DFT results

According to r²SCAN, MnCaLi3N3 (R-3, No. 148) has a net magnetic moment μ of 0.00 μB/atom.

At the r2SCAN+rVV10 level, LiBiO2 (R-3m) shows a net magnetic moment μ of 0.00 μB/atom.

According to r²SCAN, ThCr2Si2-type Co2PrSi2 (I4/mmm, No. 139) (remark: 4f moments left out) has a net magnetic moment μ of 0.00 μB/atom.

According to r²SCAN, Al8Pd4Y (I4/mmm, No. 139) has a net magnetic moment μ of 0.00 μB/atom.